| crystal | space group | system | functional | remark | result | lab value |
|---|---|---|---|---|---|---|
| TiAl2 | Cmmm, No. 65 | biaxially strained by +2.25% in the (100) plane, cell otherwise fixed | optB86b-vdW | - | DOS near EF (about ±0.2 eV) 0.452 states/eV per atom | - |
| cubic Heusler Mn3Ga | - | - | LDA | - | DOS near EF (about ±0.2 eV) 1.162 states/eV per atom; mean carrier speed at the Fermi energy 1.662 10⁵ m/s; spin polarization P close to the Fermi level 81.67 %; maximum site-projected spin moment 1.968 Bohr magnetons | Mn3Ga (D0_22, I4/mmm): ordered moment 3.29 μB (for Mn, 2b site, total magnitude, tilted 21 deg from c-axis, neutron diffraction) |
| Ni2CoAl3 | P4/mmm, No. 123 | - | SCAN+rVV10 | - | DOS near EF (about ±0.2 eV) 0.420 states/eV per atom | - |
| Sn3Te4 | R-3m | +1.5% biaxial strain in the (0001) plane | TM | - | DOS near EF (about ±0.2 eV) 0.226 states/eV per atom | - |
| FeRh4AgGa2 | P4/mmm | - | PBEsol | - | DOS near EF (about ±0.2 eV) 0.503 states/eV per atom; spin polarization P close to the Fermi level -9.20 %; maximum site-projected spin moment 3.147 Bohr magnetons; MAE per atom (> 0 for easy axis) -0.073 meV/atom; volumetric magnetocrystalline anisotropy Kmc (positive for easy axis, negative for easy plane) -0.850 MJ/m³; orbital magnetic moment μL of the most magnetic species 0.065 Bohr magnetons | - |
| Hf4PbC2Se | P-6m2, No. 187 | - | r2SCAN | - | DOS near EF (about ±0.2 eV) 0.273 states/eV per atom | - |
| Ni2Co4Al3 | P-3m1, No. 164 | constrained to the Ti2Co4Al3 lattice | HSE06 | - | DOS near EF (about ±0.2 eV) 0.348 states/eV per atom; spin polarization P close to the Fermi level -28.91 %; maximum site-projected spin moment 1.936 Bohr magnetons | - |
| MgSc2Ge2 | P4/mbm | - | optPBE-vdW | - | DOS near EF (about ±0.2 eV) 0.334 states/eV per atom | - |
| SrAuZnAs2 | I-4m2, No. 119 | - | LDA | - | DOS near EF (about ±0.2 eV) 0.336 states/eV per atom | - |
| Sc5Rh4Pd | P4/mmm, No. 123 | - | r2SCAN | - | DOS near EF (about ±0.2 eV) 0.426 states/eV per atom | - |
| Ir2Al3 | P63/mmc | at 6 GPa | HSE06 | - | DOS near EF (about ±0.2 eV) 0.221 states/eV per atom | - |
| Ta4Co5 | I4/mmm | - | SCAN | - | DOS near EF (about ±0.2 eV) 1.045 states/eV per atom | - |
| In2AgAu3Sn3 | P3m1, No. 156 | - | r²SCAN+SOC | doubtful | DOS near EF (about ±0.2 eV) 0.290 states/eV per atom | - |
| UAs | P63/mmc, No. 194 | starting prototype: wurtzite | PBEsol | - | DOS near EF (about ±0.2 eV) 3.144 states/eV per atom; mean carrier speed at the Fermi energy 0.716 10⁵ m/s; spin polarization P close to the Fermi level 89.20 %; maximum site-projected spin moment 2.204 Bohr magnetons; energy relative to the Pm-3m phase 448.1 meV/atom | UAs (NaCl type, Fm-3m): ordered moment 2.2 μB (for U, low-temperature f1A magnetic phase, neutron diffraction) |
| Ba3Mg3In2Ga | P-62m, No. 189 | (11-20) plane strained biaxially by +1% | HSE06 | - | DOS near EF (about ±0.2 eV) 0.777 states/eV per atom; E(ε) − E(0) 0.754 meV/atom; mean in-plane normal stress in the tension-positive convention 0.420 GPa | - |
| Sr2MgNbO6 | C2/m | +3% biaxial strain in the (001) plane, other dimensions held | vdW-DF-cx | - | DOS near EF (about ±0.2 eV) 0.642 states/eV per atom | - |
| ZrVS2 | Pmma, No. 51 | - | PBEsol | - | DOS near EF (about ±0.2 eV) 0.795 states/eV per atom; spin polarization P close to the Fermi level 6.71 %; maximum site-projected spin moment 0.139 Bohr magnetons | - |
| Y4ScSb5 | I4/m, No. 87 | - | mBEEF | - | DOS near EF (about ±0.2 eV) 0.124 states/eV per atom | - |
| YScAu2Cd2 | P4/mmm | -3% biaxial strain in the (110) plane | PBEsol | - | DOS near EF (about ±0.2 eV) 0.451 states/eV per atom; E(ε) − E(0) 25.25 meV/atom; mean in-plane normal stress in the tension-positive convention -7.030 GPa | - |
| SrZn2Te3 | P-3m1 | - | PBEsol | - | DOS near EF (about ±0.2 eV) 0.252 states/eV per atom; Voigt–Reuss–Hill shear modulus 20.61 GPa; aggregate Young's modulus Y (VRH) 54.50 GPa; C11 72.67 GPa; C12 40.95 GPa; C13 35.55 GPa | - |
| Zr3PtNiZnAl3 | P-6, No. 174 | - | MS2 | - | DOS near EF (about ±0.2 eV) 0.424 states/eV per atom | - |
| NbW2AgAl5 | C2 | +0.5% biaxial strain in the (100) plane | r2SCAN | - | DOS near EF (about ±0.2 eV) 0.504 states/eV per atom; E(ε) − E(0) 0.422 meV/atom; mean in-plane normal stress in the tension-positive convention 0.865 GPa | - |
| Rh3IrAl4 | P4/mmm, No. 123 | at 5 gigapascals | WC | - | DOS near EF (about ±0.2 eV) 0.287 states/eV per atom | - |
| VMnFe4 | F-43m | on the lattice of VMoFe4 | r2SCAN | doubtful | DOS near EF (about ±0.2 eV) 0.482 states/eV per atom; spin polarization P close to the Fermi level -46.57 %; Voigt–Reuss–Hill shear modulus 98.19 GPa; aggregate Young's modulus Y (VRH) 242.2 GPa; C11 267.8 GPa; C12 93.15 GPa | - |
| Pt2CuGa | P4/mmm | - | WC | - | DOS near EF (about ±0.2 eV) 0.201 states/eV per atom | - |
| SrCaPd2Al4Si2 | C2, No. 5 | - | r²SCAN-L | - | DOS near EF (about ±0.2 eV) 0.279 states/eV per atom | - |
| Ni6AlS2 | I4mm, No. 107 | - | MS1 | - | DOS near EF (about ±0.2 eV) 0.551 states/eV per atom | - |
| BaAu4Bi4 | I4/m, No. 87 | - | PBEsol+D3(BJ) | doubtful | DOS near EF (about ±0.2 eV) 0.366 states/eV per atom | - |
| Rb2CuPo2 | Ibam, No. 72 | - | N12 | - | DOS near EF (about ±0.2 eV) 0.927 states/eV per atom | - |
| IrRhGe4 | P4/mmm, No. 123 | - | LDA | - | DOS near EF (about ±0.2 eV) 0.424 states/eV per atom | - |
| Sc2MnCo3 | P-3m1, No. 164 | - | mBEEF | - | DOS near EF (about ±0.2 eV) 0.485 states/eV per atom; spin polarization P close to the Fermi level -7.69 %; maximum site-projected spin moment 3.474 Bohr magnetons | - |
| ZrMo2CrN4 | P3m1, No. 156 | - | LDA | - | DOS near EF (about ±0.2 eV) 0.530 states/eV per atom; spin polarization P close to the Fermi level 22.46 %; maximum site-projected spin moment 1.219 Bohr magnetons | - |